Mg₂Au₄AgAl [R3̄m] by DFT-PBEsol => formation energy per atom -0.45 eV atom⁻¹
Ca5Mg4Y [P4/mmm], (101) surface, 3.8 Å film by HSE12s => DOS within ~0.2 eV of E_F 0.891 states/eV per atom
Ti₂Co₇ [Fmmm] by DFT-r2SCAN (remark: doubtful) => volume 12.0 Å³/atom
SrLaPSe [R3m], neutral P vacancy, 28-atom cell, from the pure elements by DFT (LDA) (remark: doubtful: it includes the strain energy of another functional's geometry) => defect formation enthalpy ΔH_f 3.23 eV